Computed values

PBE gives MgSiO₃ (space group C2/m) (+2.25% [010] uniaxial strain, lateral dimensions fixed) a hole mass (harmonic mean over directions) of 2.673 m_e, an energy relative to the unstrained cell of 5.433 meV/atom and a uniaxial stress, positive in tension of 7.293 GPa. RPBE gives a nanosheet of PbBr₂ an electron affinity of 4.18 eV. PET-OMAD-S (machine-learned potential) gives Y₂GaN₃ (space group Cm) (remark: without LO-TO splitting) a highest zone-center phonon frequency of 657 cm⁻¹. r2SCAN+D3(BJ) gives ordered Na₂S₀.₅Se₀.₅ (space group P4/mmm) (under biaxial strain of +2% in the (001) plane) a volume of 24.5 Å³ per atom.